Simulation summary

[ωB97M-V/C-PCM//B3LYP-D4] aqueous oxidation of the Si-Si bond of SiH(OH)-SiH2 in the ring SiH(OH)(SiH2)4 (a cluster model of amorphous silicon) by peracetic acid, 3 extra explicit H2O, [etchant] = 1 M, multistep oxidation pathway (remark: this method missed its lab check): ΔG‡ at 25 °C (maximum rise in G from the reactants or any prior minimum) = 83.0 kJ mol⁻¹, log10 of the Eyring rate constant per bond (s⁻¹) at 25 °C and 1 M etchant = -1.8
[ωB97M-V/SMD//B3LYP-D4] Si nitride Si-N bond cleavage by HF2⁻ (Si(NH2)(OH)2-NH2 cluster, aqueous phase), 3 extra explicit H2O, [etchant] = 1 M, associative alternative to the lowest pathway found (remark: this method missed its lab check; ωB97M-V's Si-N barriers are far below those from measured etch rates): ΔG‡ at 25 °C (maximum rise in G from the reactants or any prior minimum) = 43.7 kJ mol⁻¹
[PBE0-D3(BJ)/SMD//B3LYP-D4] the aqueous oxidation of the Ge-Ge bond of GeH(SiH3)2-GeH3 (a cluster model of SiGe) by HO2⁻, 3 further explicit waters, etchant at 1 mol/L, an alternative to the lowest path found, one-step oxidation (remark: this method missed its lab check; ωB97M-V's barriers for Ge and SiGe are far above those from measured etch rates): ΔG‡ at 25 °C (maximum rise in G from the reactants or any prior minimum) = 105.5 kJ mol⁻¹
[LC-ωPBE-D3(BJ)/SMD//B3LYP-D4] the aqueous oxidation of the Si-Si bond of SiH2(SiH3)-SiH3 (a cluster model of silicon) by H2O2, 3 further explicit waters, etchant at 1 mol/L, an alternative to the lowest path found, multistep oxidation (remark: this method missed its lab check): ΔG‡ at 25 °C (maximum rise in G from the reactants or any prior minimum) = 162.5 kJ mol⁻¹
[r2SCAN-D4/SMD//B3LYP-D4] the aqueous cleavage of the In-O bond of In(OH)F(H2O)-OIn(OH)2(H2O) (a cluster model of In2O3) by water, 3 further explicit waters, in pure water, hydrolysis (remark: this method missed its lab check; the metal has fewer neighbors than in many solids, so may react far more easily than its film; the metal may hold too few waters; ωB97M-V's barriers on metals are below measured ones; forms with a further bridge, which can be much lower, were left out): ΔG‡ at 25 °C (maximum rise in G from the reactants or any prior minimum) = 44.0 kJ mol⁻¹, log10 of the Eyring rate constant per bond (s⁻¹) in pure water at 25 °C = 5.1
[ωB97M-V/SMD//B3LYP-D4] low-k OSG hydrolysis in water with H2SO4 assisting (cluster Si(CH3)3-OSiH3, Si-O bond broken), 1 M pre-complexed etchant, +3 explicit H2O, associative route (remark: this method missed its lab check): ΔG‡ at 25 °C (maximum rise in G from the reactants or any prior minimum) = 87.3 kJ mol⁻¹, common logarithm of the transition-state theory (TST) rate per bond per second with 1 molar pre-associated etchant at 25 °C = -2.5
[LC-ωPBE-D3(BJ)/SMD//B3LYP-D4] Si-N hydrolysis in Si(NH2)3-N(SiH3)2 (SiN cluster model, aqueous, F⁻-assisted), extra explicit waters: 3, etchant: 1 M, mechanism: associative (remark: this method missed its lab check; ωB97M-V's Si-N barriers are far below those from measured etch rates): ΔG‡ at 25 °C (maximum rise in G from the reactants or any prior minimum) = 87.2 kJ mol⁻¹, log10 of the Eyring rate constant per bond (s⁻¹) at 25 °C and 1 M etchant = -2.5
[LC-ωPBE-D3(BJ)/SMD//B3LYP-D4] Si-N bond scission by aqueous HF in SiH(OH)2-NHSiH3 (a model cluster for Si3N4), extra explicit waters: 3, etchant: 1 M, mechanism: associative (remark: this method missed its lab check; ωB97M-V's Si-N barriers are far below those from measured etch rates): ΔG‡ at 25 °C (maximum rise in G from the reactants or any prior minimum) = 50.1 kJ mol⁻¹, log10 of the Eyring rate constant per bond (s⁻¹) at 25 °C and 1 M etchant = 4.0
[PBE0-D3(BJ)/SMD//B3LYP-D4] aqueous cleavage of the Si-O bond of Si(CH(CH3)2)(OH)2-OSiH3 (a cluster model of a low-k film or a silane's monolayer) by HF2⁻, extra explicit waters: 3, etchant: 1 M, mechanism: associative (remark: this method missed its lab check): ΔG‡ at 25 °C (maximum rise in G from the reactants or any prior minimum) = 68.3 kJ mol⁻¹, log10 of the Eyring rate constant per bond (s⁻¹) at 25 °C and 1 M etchant = 0.8
[ωB97M-V/C-PCM//B3LYP-D4] aqueous cleavage of the Si-O bond of Si(OH)2-O in the ring Si(OH)2O(Si(OH)2O)3 (a cluster model of SiO2) by acid hydrolysis with H3O⁺, extra explicit waters: 3, etchant: 1 M, mechanism: associative (remark: this method missed its lab check; probably too high, as the hydronium must stay beside the bond): ΔG‡ at 25 °C (maximum rise in G from the reactants or any prior minimum) = 81.9 kJ mol⁻¹, log10 of the Eyring rate constant per bond (s⁻¹) at 25 °C and 1 M etchant = -1.6
[PBE0-D3(BJ)/SMD//B3LYP-D4] aqueous cleavage of the Si-O bond of Si(OH)2-O in the ring Si(OH)2O(Si(OH)2O)2 (a cluster model of strained SiO2) by water (helped by H3PO4), extra explicit waters: 3, etchant: 1 M, mechanism: associative (remark: this method missed its lab check): ΔG‡ at 25 °C (maximum rise in G from the reactants or any prior minimum) = 64.3 kJ mol⁻¹, log10 of the Eyring rate constant per bond (s⁻¹) at 25 °C and 1 M etchant = 1.5
[r2SCAN-D4/SMD//B3LYP-D4] cleavage of the Sc–O bond by aqueous HF2⁻ in the Sc(OH)F(H2O)-OSc(OH)2(H2O) cluster model of Sc2O3, pathway with the entering group first bound to the metal, at 1 M etchant with 3 more explicit waters (remark: this method missed its lab check; the metal has fewer neighbors than in many solids, so may react far more easily than its film; the metal may hold too few waters; ωB97M-V's barriers on metals are below measured ones; forms with a further bridge, which can be much lower, were left out): ΔG‡ at 25 °C (maximum rise in G from the reactants or any prior minimum) = 47.0 kJ mol⁻¹, log10 of the Eyring rate constant per bond (s⁻¹) at 25 °C and 1 M etchant = 4.6
[DLPNO-CCSD(T)/CBS//B3LYP-D4 plus ωB97M-V/SMD solvation] low-k OSG Si-C scission by F⁻(aq) with NH4⁺(aq) (cluster model SiF3-CH3), 1 M pre-complexed etchant, +3 explicit H2O, associative route (remark: this method missed its lab check): ΔG‡ at 25 °C (maximum rise in G from the reactants or any prior minimum) = 136.2 kJ mol⁻¹, common logarithm of the transition-state theory (TST) rate per bond per second with 1 molar pre-associated etchant at 25 °C = -11.1
[ωB97M-V/C-PCM//B3LYP-D4] aqueous reaction SiH(OH)2-NHSiH3 + F⁻ (Si–N cleavage, SiN_x cluster model), extra explicit waters: 3, etchant: 1 M, mechanism: associative (remark: this method missed its lab check; ωB97M-V's Si-N barriers are far below those from measured etch rates): ΔG‡ at 25 °C (maximum rise in G from the reactants or any prior minimum) = 58.5 kJ mol⁻¹, log10 of the Eyring rate constant per bond (s⁻¹) at 25 °C and 1 M etchant = 2.5
[ωB97M-V/C-PCM//B3LYP-D4] the aqueous cleavage of the Si-O bond of SiF3-OSiH3 (a cluster model of SiO2) by two HF, 3 further explicit waters, etchant at 1 mol/L, its parts already together, associative path (remark: this method missed its lab check): ΔG‡ at 25 °C (maximum rise in G from the reactants or any prior minimum) = 51.3 kJ mol⁻¹, common logarithm of the transition-state theory (TST) rate per bond per second with 1 molar pre-associated etchant at 25 °C = 3.8
[ωB97M-V/C-PCM//B3LYP-D4] aqueous cleavage of the Ge-O bond of GeH(GeH3)2-OH (a cluster model of germanium) by HF2⁻, extra explicit waters: 3, etchant: 1 M, mechanism: associative (remark: this method missed its lab check): ΔG‡ at 25 °C (maximum rise in G from the reactants or any prior minimum) = 54.8 kJ mol⁻¹, log10 of the Eyring rate constant per bond (s⁻¹) at 25 °C and 1 M etchant = 3.2
[r2SCAN-D4/SMD//B3LYP-D4] Si-Si bond-breaking attack of HF2⁻(aq) on the SiH2(OH)-SiH3 cluster model of silicon, extra explicit waters: 3, etchant: 1 M, mechanism: associative (remark: this method missed its lab check): ΔG‡ at 25 °C (maximum rise in G from the reactants or any prior minimum) = 56.0 kJ mol⁻¹, log10 of the Eyring rate constant per bond (s⁻¹) at 25 °C and 1 M etchant = 3.0
[ωB97M-V/C-PCM//B3LYP-D4] reaction of the silicon oxynitride model cluster Si(NH2)(OH)2-OSiH3 with HF in water to break the Si–O bond, 3 extra explicit H2O, [etchant] = 1 M, associative alternative to the lowest pathway found (remark: this method missed its lab check): ΔG‡ at 25 °C (maximum rise in G from the reactants or any prior minimum) = 89.1 kJ mol⁻¹
[ωB97M-V/C-PCM//B3LYP-D4] the aqueous oxidation of the Ge-Si bond of Ge(SiH3)(OH)2-SiH3 (a cluster model of SiGe) by H2O2, 1 further explicit water, etchant at 1 mol/L, multistep oxidation (remark: this method missed its lab check; ωB97M-V's barriers for Ge and SiGe are far above those from measured etch rates): ΔG‡ at 25 °C (maximum rise in G from the reactants or any prior minimum) = 97.6 kJ mol⁻¹, log10 of the Eyring rate constant per bond (s⁻¹) at 25 °C and 1 M etchant = -4.3
[r2SCAN-D4/SMD//B3LYP-D4] breaking of the Al-O bond in a cluster model of Al2O3, Al(OH)2(H2O)-OAl(OH)2(H2O), on reaction with NH3 in the aqueous phase, pathway with the entering group first bound to the metal, at 1 M etchant with 3 more explicit waters (remark: this method missed its lab check; the metal has fewer neighbors than in many solids, so may react far more easily than its film; the metal may hold too few waters; ωB97M-V's barriers on metals are below measured ones; forms with a further bridge, which can be much lower, were left out): ΔG‡ at 25 °C (maximum rise in G from the reactants or any prior minimum) = 50.2 kJ mol⁻¹, log10 of the Eyring rate constant per bond (s⁻¹) at 25 °C and 1 M etchant = 4.0
[ωB97M-V/SMD//B3LYP-D4] aqueous-phase Zr–O bond breaking by the OH⁻ anion in zirconium silicate modeled by the Zr(OH)3-OSi(OH)3 cluster, 3 more waters included explicitly, 1 mol dm⁻³ etchant, proceeds by hydrolysis (remark: this method missed its lab check; the metal has fewer neighbors than in many solids, so may react far more easily than its film; the metal may hold too few waters; ωB97M-V's barriers on metals are below measured ones; forms with a further bridge, which can be much lower, were left out): ΔG‡ at 25 °C (maximum rise in G from the reactants or any prior minimum) = 47.9 kJ mol⁻¹, log10 of the Eyring rate constant per bond (s⁻¹) at 25 °C and 1 M etchant = 4.4
[r2SCAN-D4/SMD//B3LYP-D4] the aqueous cleavage of the Si-Ge bond of SiHF2-GeH3 (a cluster model of SiGe) by OH⁻, 3 further explicit waters, etchant at 1 mol/L, an alternative to the lowest path found, associative path (remark: this method missed its lab check; rough, as a constrained structure stands in for a saddle; ωB97M-V's barriers for Ge and SiGe are far above those from measured etch rates): ΔG‡ at 25 °C (maximum rise in G from the reactants or any prior minimum) = 38.7 kJ mol⁻¹
[r2SCAN-D4/SMD//B3LYP-D4] cleavage of the Si–O bond by aqueous F⁻ in the Si(OH)3-OSiH3 cluster model of SiO2, extra explicit waters: 4, etchant: 1 M, mechanism: associative (remark: this method missed its lab check): ΔG‡ at 25 °C (maximum rise in G from the reactants or any prior minimum) = 49.1 kJ mol⁻¹, log10 of the Eyring rate constant per bond (s⁻¹) at 25 °C and 1 M etchant = 4.2
[LC-ωPBE-D3(BJ)/SMD//B3LYP-D4] the aqueous cleavage of the Si-Ge bond of Si(OSiH3)2(GeH3)-GeH3 (a cluster model of SiGe under its native oxide) by OH⁻, 3 further explicit waters, etchant at 1 mol/L, associative path (remark: this method missed its lab check; ωB97M-V's barriers for Ge and SiGe are far above those from measured etch rates): ΔG‡ at 25 °C (maximum rise in G from the reactants or any prior minimum) = 42.3 kJ mol⁻¹, log10 of the Eyring rate constant per bond (s⁻¹) at 25 °C and 1 M etchant = 5.4
[r2SCAN-D4/SMD//B3LYP-D4] aqueous cleavage of the Si-O bond of Si(OSiH3)2(CH3)-OSiH3 (a cluster model of a low-k organosilicate) by acetic acid, 3 extra explicit H2O, [etchant] = 1 M, associative alternative to the lowest pathway found (remark: this method missed its lab check): ΔG‡ at 25 °C (maximum rise in G from the reactants or any prior minimum) = 95.6 kJ mol⁻¹
[ωB97M-V/SMD//B3LYP-D4] hydrolysis of the Si-Si bond in SiH2(OH)-Si(SiH3)3 (a cluster model of silicon) in aqueous solution, direct mechanism in pure water, no adduct, 3 extra explicit H2O (remark: this method missed its lab check): ΔG‡ at 25 °C (maximum rise in G from the reactants or any prior minimum) = 71.5 kJ mol⁻¹, log10 of the Eyring rate constant per bond (s⁻¹) in pure water at 25 °C = 0.3
[r2SCAN-D4/SMD//B3LYP-D4] the aqueous cleavage of the Ge-O bond of GeCl2(OH)-OGeH3 (a cluster model of GeO2) by F⁻, 3 further explicit waters, etchant at 1 mol/L, associative path (remark: this method missed its lab check): ΔG‡ at 25 °C (maximum rise in G from the reactants or any prior minimum) = 25.2 kJ mol⁻¹, log10 of the Eyring rate constant per bond (s⁻¹) at 25 °C and 1 M etchant = 8.4
[ωB97M-V/SMD//B3LYP-D4] the aqueous cleavage of the Si-C bond of Si(OH)3-CH2Cl (a cluster model of a low-k film, as made or after a plasma) by water, 3 further explicit waters, in pure water, an alternative to the lowest path found, associative path (remark: this method missed its lab check): ΔG‡ at 25 °C (maximum rise in G from the reactants or any prior minimum) = 173.0 kJ mol⁻¹
[LC-ωPBE-D3(BJ)/SMD//B3LYP-D4] aqueous-phase Si–C scission by HF in the Si(OH)3-CH2SiH3 cluster model of SiC or SiCO, explicit solvation by 4 extra waters, 1 molar etchant, dissociative channel (remark: this method missed its lab check): ΔG‡ at 25 °C (maximum rise in G from the reactants or any prior minimum) = 160.2 kJ mol⁻¹, log10 of the Eyring rate constant per bond (s⁻¹) at 25 °C and 1 M etchant = -15.3
[LC-ωPBE-D3(BJ)/SMD//B3LYP-D4] the aqueous cleavage of the Ga-O bond of Ga(OH)2(H2O)-OGa(OH)2(H2O) (a cluster model of Ga2O3) by F⁻, 3 further explicit waters, etchant at 1 mol/L, a path on which the metal first binds the new group (remark: this method missed its lab check; the metal has fewer neighbors than in many solids, so may react far more easily than its film; the metal may hold too few waters; ωB97M-V's barriers on metals are below measured ones; forms with a further bridge, which can be much lower, were left out): ΔG‡ at 25 °C (maximum rise in G from the reactants or any prior minimum) = 38.0 kJ mol⁻¹, log10 of the Eyring rate constant per bond (s⁻¹) at 25 °C and 1 M etchant = 6.1
[PBE0-D3(BJ)/SMD//B3LYP-D4] aqueous Si-C bond breaking with water as the reactant (Si(CH2SiH3)(OH)2-CH2SiH3 cluster for SiC or SiCO), 3 additional explicit water molecules, pure water, associative pathway, not the lowest one found (remark: this method missed its lab check): ΔG‡ at 25 °C (maximum rise in G from the reactants or any prior minimum) = 182.9 kJ mol⁻¹
[ωB97M-V/SMD//B3LYP-D4] aqueous cleavage of the Hf-O bond of Hf(OH)3-OZr(OH)3 (a cluster model of doped or mixed HfO2) by HF with H3O⁺, 3 further explicit waters, etchant at 1 mol/L, its parts already together, a second alternative to the lowest path found, a path on which the metal first binds the new group (remark: this method missed its lab check; the metal has fewer neighbors than in many solids, so may react far more easily than its film; the metal may hold too few waters; ωB97M-V's barriers on metals are below measured ones; forms with a further bridge, which can be much lower, were left out): ΔG‡ at 25 °C (maximum rise in G from the reactants or any prior minimum) = 82.2 kJ mol⁻¹